methylated amorphous SiO<sub>2</sub> with 2.8 Si-CH<sub>3</sub>/nm² and 1.4 OH/nm² (model of SiOCH), reaction O-H* + AlHMe2 → O-AlMe2* + H2 (AlHMe2 = hydridodimethylaluminium), 1.45 nm² cell, gas at 10 Pa by transition-state theory on ωB97M-V//r2SCAN+rVV10 (remark: r2SCAN+rVV10 missed its lab check on sticking probabilities; one patch of a glass that a learned potential made; the slab may have a lower form) => Arrhenius activation energy of the surface reaction starting from the adsorbed state at 250 °C 0.43 eV, log10 of the rate constant from the adsorbed state in s⁻¹ at 250 °C 8.7, common logarithm of the rate coefficient for the reverse process (per second) at 250 °C -1.8, log10 γ (γ = reaction probability per collision) at 250 °C -0.1
polar orthorhombic (Pca21) ZrO2 with Sc on 6.25% of the cation sites and compensating vacancies on 1.56% of the O sites, clamped to the polar phase's (001) plane at +1% biaxial strain, in its own lowest orientation, one quasi-random Zr30Sc2O63 cell by HSE06 on r2SCAN+rVV10 geometries (remark: not checked against measurements) => energy above the polar Pca2_1 film -5.8 meV per formula unit
breaking of the Si-N bond by OH⁻(aq) in SiN_x modeled as the cluster Si(OH)<sub>3</sub>-NHSiH<sub>3</sub>, 3 further explicit waters, etchant at 1 mol/L, associative path by ωB97M-V/SMD//B3LYP-D4 (remark: this method missed its lab check; ωB97M-V's Si-N barriers are far below those from measured etch rates) => Gibbs free energy of activation ΔG‡ at 25 °C for the greatest climb from the reactants or any previously reached minimum 56.9 kJ mol⁻¹, base-10 logarithm of the per-bond Eyring rate in s⁻¹ at 25 °C and an etchant concentration of 1 mol L⁻¹ 2.8, Eyring log(k<sub>2</sub>/M⁻¹ s⁻¹) per bond at 25 °C and infinite dilution 4.7
Si2N2O (space group Cmc21), O on N's site, charge 0, spin 1/2, about C1 symmetry, nucleus: N with 3 Si at 1.71 to 1.75 Å, 1.75 Å from the atom with the most spin, mean of 2 alike by HSE06 (remark: this charge is never the stable one) => smallest-magnitude principal value of the ¹⁴N hyperfine tensor 20.7 MHz, intermediate-magnitude principal value of the ¹⁴N hyperfine tensor 20.8 MHz, ¹⁴N hyperfine A-tensor eigenvalue with the largest absolute value 29.7 MHz, core spin-polarisation contribution to the ¹⁴N Fermi contact term -2.38 MHz
amorphous In-Ga-Zn-O (In:Ga:Zn = 1:3:2), Zn atom (bonded to 4 O; 3.36 Å from the defect) at an O vacancy holding one H (charge -1; as H on metal; the missing O was bonded to 1 In and 2 Ga; nearest metals Ga at 1.5 Å, Ga at 1.7 Å, In at 2.7 Å, Zn at 3.1 Å and In at 3.5 Å) by HSE06 on r2SCAN geometries (remark: such values missed their lab check; a learned potential made the glass; metals trap two of the electrons, and in HSE06 such forms are almost never as stable as charge +1) => ⁶⁷Zn quadrupole coupling constant (C_Q) 51.8 MHz
clean W(110), reaction [C2H6N]* + HfI4 → I* + [C2H6N]HfI3 at a full inhibitor layer of bis(dimethylamino)dimethylsilane (bound by SiMe2(NMe2)2 → SiC4H12N* + C2H6N*; 1.3 per nm²), 1.48 nm² cell, gas at 10 Pa by transition-state theory on optB88-vdW//r2SCAN+rVV10 (remark: not checked against measurements; an unconfirmed saddle; with estimated vibrations) => Arrhenius activation energy of the surface reaction starting from the adsorbed state at 250 °C 0.83 eV, log10 of the rate constant from the adsorbed state in s⁻¹ at 250 °C 5.0, common logarithm of the rate coefficient for the reverse process (per second) at 250 °C -2.4, log10 γ (γ = reaction probability per collision) at 250 °C -7.3
peroxide state of self-trapped holes (charge +2) in amorphous In-Ga oxide with cation ratio In:Ga = 3:1, on atoms within a few Å of an O site at the top of the valence band, originally bonded to In at 2.02 Å, In at 2.05 Å, In at 2.10 Å by HSE06 (remark: a learned potential made the glass; not checked against measurements, and a related check on crystals missed; a single hole may be bound too weakly; one site in one model) => effective U of the defect -0.81 eV
gas-phase dissociative ionization e⁻ + RuCpEt(CO) → RuCpEt⁺ + CO + 2 e⁻ by ωB97M-V//ωB97X-D3(BJ) (remark: not checked against measurements) => thermochemical threshold at 0 K 8.57 eV
the gas-phase dissociation AcOH → OAc + H, parent molecule: acetic acid by CCSD(T)//ωB97X-D3(BJ) (remark: not checked against measurements) => bond dissociation energy (BDE) at 0 K 4.67 eV
HfO<sub>2</sub>(-111) (monoclinic, hydroxylated, 2.3 terminal OH nm⁻² + 2.3 bridging OH nm⁻²), F atom (bonded to Hf of the surface) of reacted CF2 (split into CHF (with H from the slab, on O) and F (on Hf)), coverage 0.76 per nm² by r2SCAN ΔSCF on r2SCAN+rVV10 geometries (remark: its lab check passed, but had no case like this; other products may be lower) => F 1s binding energy (referenced to the vacuum level of the adsorbate-free surface, calibrated to one measured line) 689.32 eV
cubic aluminum arsenide, H at an interstitial site (H<sub>i</sub>), charge +1, no free-carrier scattering, 1e20 defects/cm³ by r2SCAN + T-matrix and Boltzmann transport (remark: this method missed its lab check on dopants that give free carriers; the defect's scattering is probably a little low; rough, as an atom is too loosely held to be harmonic) => avg. phonon-defect relaxation rate 1/τ<sub>def</sub> (f = 0.5 THz) 0.078 ns⁻¹, avg. phonon-defect relaxation rate 1/τ<sub>def</sub> (f = 1 THz) 2.0 ns⁻¹, avg. phonon-defect relaxation rate 1/τ<sub>def</sub> (f = 1.5 THz) 36 ns⁻¹, avg. phonon-defect relaxation rate 1/τ<sub>def</sub> (f = 2 THz) 140 ns⁻¹, avg. phonon-defect relaxation rate 1/τ<sub>def</sub> (f = 3 THz) 58 ns⁻¹, avg. phonon-defect relaxation rate 1/τ<sub>def</sub> (f = 4 THz) 34 ns⁻¹
Ca-substituted perovskite BaZrO<sub>3</sub> (6 Ca on Ba sites per 8 formula units), one quasi-random cell, stress-free, space group P42mc, pseudocubic axes a ≤ b ≤ c by PBEsol (remark: not checked against measurements; the perovskite cell's tilts and polarity may come from its cation order; includes local shifts around the defects) => average Zr polar off-centering along a 0.078 angstrom, average b-axis polar displacement of zirconium atoms 0.000 angstrom, c component of the average Zr polar displacement 0.000 angstrom
Ru(0001) under 1.5% of biaxial tension by PBEsol => vacuum work function 5.1 eV
BF(a) → B(a) + F(a) dissociation step on the Ir(211) facet by rev-vdW-DF2 (remark: not checked against measurements) => surface reaction energy ΔE, each adsorbate in its own cell 0.95 eV
InP (F-43m) with S on 6.25% of the P sites (1.2×10²¹ cm⁻³), periodic array of neutral dopants, at the undoped r2SCAN+rVV10 lattice, no spin-orbit coupling by TASK on r2SCAN geometries (remark: not checked against measurements) => computed undoped host band gap 1.814 eV
AlMe3 adsorbed on bare rutile GeO2(110), coverage 0.93 per nm², intact by HSE06-D3//r2SCAN+rVV10 (remark: not checked against measurements; the gap nearly closes, so it's sensitive to the cell and method; depends on the slab's thickness; counts from the monomer, though the vapour can be largely dimers; at best metastable, as a reacted form is lower in r2SCAN+rVV10) => ΔE<sub>ads</sub> (negative means binding) -1.28 eV
vapor-phase conversion of ScCl<sub>3</sub> and Al(CH<sub>3</sub>)<sub>3</sub> into Sc(CH<sub>3</sub>)Cl<sub>2</sub> and Al(CH<sub>3</sub>)<sub>2</sub>Cl by exchange of ligands by collision-limit rate theory on PBE0-D3(BJ)//ωB97X-D3(BJ) (remark: not checked against measurements; no saddle was found, and the real rate may be far lower; the pair may be trapped as a complex) => log10 of an upper limit on the rate constant (cm³ molecule⁻¹ s⁻¹) at 100 °C in the high-pressure limit -14.3, log10 of an upper limit on the rate constant (cm³ molecule⁻¹ s⁻¹) at 200 °C in the high-pressure limit -13.0, log10 of an upper limit on the rate constant (cm³ molecule⁻¹ s⁻¹) at 300 °C in the high-pressure limit -12.1, log10 of an upper limit on the rate constant (cm³ molecule⁻¹ s⁻¹) at 400 °C in the high-pressure limit -11.4
H<sub>3</sub>O⁺-mediated hydrolytic cleavage of the Si–Si bond in the silicon model cluster Si(OH)<sub>3</sub>-SiH<sub>3</sub> in aqueous acid, 3 further explicit waters, etchant at 1 mol/L, associative path by ωB97M-V/SMD//B3LYP-D4 (remark: this method missed its lab check; the change with temperature is unreliable; probably too high, as the hydronium must stay beside the bond) => Gibbs free energy of activation ΔG‡ at 80 °C for the greatest climb from the reactants or any previously reached minimum 150.3 kJ mol⁻¹, base-10 logarithm of the per-bond Eyring rate in s⁻¹ at 80 °C and an etchant concentration of 1 mol L⁻¹ -9.4, Gibbs free energy of activation ΔG‡ at 160 °C for the greatest climb from the reactants or any previously reached minimum 166.4 kJ mol⁻¹, base-10 logarithm of the per-bond Eyring rate in s⁻¹ at 160 °C and an etchant concentration of 1 mol L⁻¹ -7.1
the gas-phase ion-pair formation e⁻ + RuCpEt → RuEt⁺ (rearranged) + Cp⁻ + e⁻ by ωB97M-V//ωB97X-D3(BJ) (remark: not checked against measurements) => thermochemical threshold at 0 K 8.97 eV
gas-phase reaction SiH3(NSi2H6) + HF → SiH3F + disilazane, NSi2H6: disilylamido by PBE0-D3(BJ) (remark: not checked against measurements; the barrier from the reactants' complex may be much higher) => ΔH‡ (298 K), one step, relative to separated reactants 51.6 kJ mol⁻¹, entropy of the transition state relative to the separated reactants at 298 K and 1 bar, single step -141 J/(mol K)
anatase TiO2 (space group I41/amd), F on O's site, charge +1 by r2SCAN (remark: such values missed their lab check, which had only other elements) => initial-state contribution to the Ti 2p XPS binding-energy shift from the pristine crystal, averaged over 2 atoms 2.1 Å from the defect centre 0.04 eV, defect-induced change in the 2p binding energy of one titanium atom 2.2 Å from the center of the defect (initial-state model, relative to the perfect crystal) 0.16 eV, initial-state contribution to the Ti 2p XPS binding-energy shift from the pristine crystal, averaged over 2 atoms 4.3 Å from the defect centre 0.18 eV
adsorbed WCl<sub>6</sub> on bare Co(0001), coverage 1.19 per nm², intact by rev-vdW-DF2 (remark: the same calculation in r2SCAN+rVV10 missed its lab check; partly dissociated, with a bond stretched by over 18%; at best metastable, as a reacted form is lower in r2SCAN+rVV10) => ΔE<sub>ads</sub> (negative means binding) -2.56 eV
c-silicon, complex formed by substitutional B and substitutional Zn (BSi–ZnSi), charge -1, C3v symmetry by RPBE at r2SCAN's lattice => mean bond length d_B–Si from the defect B to its 3 nearest Si atoms (64-atom host supercell, 1×1×1 k-mesh) 2.036 angstrom
regular Si-O bond near the interface of Al2O3 on Si(001), 0.0 Å into the Si from interface 1, the upper (001) face of Si against Al2O3, total charge 0, reaction: Si-O + H2O → Si-OH + H-O by r2SCAN (remark: one path at one site in one model; the bonds that change differ from those named; not checked against measurements) => forward reaction barrier 2.14 eV, back-reaction barrier, E<sub>b</sub>,rev 0.88 eV, reaction energy ΔE<sub>r</sub> (E<sub>FS</sub> − E<sub>IS</sub>) 1.26 eV